First-principles data

When MgO (magnesium oxide) (No. 225) (at 12 GPa) is calculated with DFT (PBEsol), the cell length a is 4.119 angstrom, the ρ_calc is 3.831 g/cc, the average nearest-neighbor distance ⟨dNN⟩ is 2.059 angstrom, the shortest Mg–neighbor distance in the first coordination shell is 2.059 angstrom, the largest Mg–ligand distance in the first coordination shell is 2.059 angstrom and the relative volume change is -6.406 %. Experiment gives MgO (periclase, Fm-3m) at ambient pressure a density of 3.6 g/cm³ (specific gravity). Experiment gives MgO (rock-salt, Fm-3m) at ambient pressure a = 4.21 Å (298 K).
We ran DFT (PBEsol) on HfSiC2 (No. 160) and found that its cell length a is 3.288 angstrom, its lattice constant c is 16.71 angstrom, its ρ_calc is 7.339 g/cc, its average nearest-neighbor distance ⟨dNN⟩ is 1.965 angstrom, its shortest Si–neighbor distance in the first coordination shell is 1.888 angstrom and its largest Si–ligand distance in the first coordination shell is 1.983 angstrom.
We ran DFT (PBEsol) on AlSb (F-43m) (at 8 GPa) and found that its cell length a is 5.922 angstrom, its ρ_calc is 4.757 g/cc, its average nearest-neighbor distance ⟨dNN⟩ is 2.564 angstrom, its shortest Al–neighbor distance in the first coordination shell is 2.564 angstrom, its largest Al–ligand distance in the first coordination shell is 2.564 angstrom and its relative volume change is -10.95 %. Experiment gives AlSb (F-43m) at ambient pressure a density of 4.26 g/cm³ (300 K). Experiment gives AlSb (zincblende, F-43m) at ambient pressure a = 6.136 Å (298 K).
We ran DFT (PBEsol) on Zr2Ni (No. 140) and found that its cell length a is 6.423 angstrom, its lattice constant c is 5.145 angstrom, its ρ_calc is 7.546 g/cc, its average nearest-neighbor distance ⟨dNN⟩ is 2.675 angstrom, its shortest Ni–neighbor distance in the first coordination shell is 2.572 angstrom and its largest Ni–ligand distance in the first coordination shell is 2.726 angstrom. In experiments on it, a = 6.483, c = 5.267 Å (CuAl2 (C16) type, 298 K) and the density is 7.234 g/cm³ (single crystal, 293 K).